{"compound": "TiNH", "space_group": "F-43m", "system": "lattice parameters set to ZrNH values", "method": "PBEsol+U", "lowest optical phonon at the zone centre (negative if imaginary) [cm⁻¹]": -157.2}